Crystal	System	Method	Remark	⁶⁷Zn C_Q [MHz]
amorphous InGaZnO4 with a low mass density of 5.24 g cm⁻³	Zn atom (bonded to 4 O at 1.90 to 2.14 Å), quenched structure 7, no defects	r2SCAN with semicore states	such values missed their lab check; a learned potential made the glass	-23.9